low-density amorphous InGaZnO4 (4.75 g/cm³), In atom (bonded to 5 O; 3.77 Å from the defect) at interstitial H (charge -1; as H on metal; nearest metals Zn at 1.6 Å, Zn at 1.7 Å, Ga at 3.7 Å, In at 3.8 Å and Zn at 3.9 Å)
functional: DFT-r2SCAN
remark: not checked against measurements; a learned potential made the glass; usually not the lowest form at this charge; includes a lasting rearrangement of the glass; without the cell's charged background, about 0.2 eV higher per unit of positive charge; with the core hole its sign may differ
In 1s BE shift (initial state only) vs. mean In BE of the defect-free film: 0.05 eV
initial-state indium 1s core-electron binding energy minus that of the same atom without the defect: 0.02 eV